Calculated properties

Hf4N4Ta (#87), (001) facet, 4.5 Å thick film | WC (remark: doubtful: it includes the strain energy of another functional's geometry) | surface energy 2.03 J m-2
Au3CuPd2Sn6 (#164), (10-10) facet, 3.6 Å thick film | PET-OMat-S (machine-learned potential) | surface energy 0.59 J m-2
CoSiZr (#11), As(Si) (next to 3 Co and 6 Zr), substitution level 1/12 | r²SCAN | cell length a 6.360 Å | b-axis length 3.804 Å | lattice parameter c 10.92 Å | average bond length at the dopant site (9 nearest neighbors) 2.642 Å | change in average atomic volume 0.152 %
AlO6RuSr (#149), (11-20) facet, 5.0 Å thick film | HSE06 | total magnetic moment per atom 0.11 μB per atom
AuPt3Zn2 (#123) | r²SCAN | density of states N(E) averaged over approximately E_F ± 0.4 eV 0.313 states/eV per atom
GeMoSi (#42) | HSE06 | density of states N(E) averaged over approximately E_F ± 0.4 eV 0.076 states/eV per atom
Cr4NiV5 (#123), (101) facet, 5.7 Å thick film | HISS (remark: doubtful: it includes the strain energy of another functional's geometry) | surface energy 3.22 J m-2
Ir3Si2Ta (#123) | MACE-MPA-0 (machine-learned potential) | mean atomic volume 14.0 Å³ per atom